| Formula | Space group | Case | Theory | Remark | Result |
|---|---|---|---|---|---|
| Ca2Au6Sb | - | (10-10) film, about 11 Å thick (on the ordered crystal's own axes), with Cu for the outermost Au | HSE06 hybrid DFT | - | electronic density of states near the Fermi level (within about 0.2 eV) 0.316 states/eV per atom |
| NbCu<sub>2</sub> intermetallic | P6/mmm, No. 191 | (11-20) slab, 6.4 Å thick layer | HSE06 hybrid DFT | - | theoretical band gap E<sub>g</sub> 0.00 eV |
| lead cadmium sulfide (PbCd<sub>7</sub>S<sub>8</sub>) | Amm2, No. 38 | - | HSE06 hybrid DFT | doubtful: it includes the strain energy of another functional's geometry | formation enthalpy -0.67 eV atom⁻¹ |
| Cd3HgSeS3 | Amm2 | - | HSE06 hybrid DFT | - | m<sub>h</sub>* (harmonic average over directions) 0.284 mₑ; mixing energy relative to Cd<sub>3</sub>HgS<sub>4</sub> and Cd<sub>3</sub>HgSe<sub>4</sub> in the Amm2 structure 0.975 meV per atom |